Simulation summary

crystal, space group, system, functional, remark, result
VTl2F4, I4/mmm, -, HISS, -, net moment 0.4 μB/atom
Mn3Co, Pm-3m, -, PET-OMat-S (machine-learned potential), -, shear modulus (Hill average) 105.0 GPa; Young's modulus (Hill average) 253.2 GPa; elastic constant C11 215.9 GPa; elastic constant C12 107.4 GPa; elastic constant C44 163.0 GPa; Poisson's ratio (Hill average) 0.206
Cd2Si2As3N, "C2, #5", -, HSE06, -, mean electron mass 0.14 m_e
LaCoSi2, "Cmcm, #63", -, LDA, -, calculated band gap 0.0 eV
CdHfN2, R-3m, -, GAM, -, bulk modulus 157 GPa
ilmenite CdSnO3, R-3, -, PBEsol, -, volume 13 Å³/atom
MgCd2BeS4, Pm, -, PBEsol, without LO-TO splitting, top optical phonon 528 cm-1
BaLaCoO4, "I4mm, #107", -, PBEsol+SOC, -, "density of states within about 0.2 eV of the Fermi level 0.383 states/eV per atom; largest spin moment on one atom 1.965 μB; largest orbital moment on one atom, in size 0.069 μB"
BeZn3S4, P-43m, -, MS2, -, volume 18 Å³/atom
Ni3TeO6-type ScSbMn2O6, -, -, r2SCAN, not the ground state, volume 12 Å³/atom
InSbSe3, "Cmc21, #36", +1.5% uniaxial strain along [100], MACE-MPA-0+D3(BJ) (machine-learned potential), -, lowest optical phonon at the zone centre (negative if imaginary) 26.04 cm⁻¹
TaNb2Al9, "Fmmm, #69", -, PBEsol, -, calculated band gap 0.0 eV
Ga2SeS, "P3m1, #156", -, r2SCAN+D4, -, calculated band gap 1.8 eV
CrMn2Ni, "Fm-3m, #225", +1.2% biaxial strain in the (001) plane, PBEsol, doubtful, volume 11 Å³/atom
SrRhAl4Si2, "P4/mmm, #123", -, PET-OMat-S (machine-learned potential), -, energy of formation -0.5 eV/atom
InGa3AsN3, "Pm, #6", -, PBEsol, -, volume 15 Å³/atom